| Crystal | Space group | Theory | Remark | Electron effective mass [m_e] |
|---|---|---|---|---|
| Sr2PtO4 | Cmmm | DFT (r2SCAN) | - | 1.71 |
| In<sub>3</sub>P<sub>2</sub>As | No. 119 | DFT (PBEsol) | doubtful: the gap is so narrow that the bands may be inverted | 0.02 |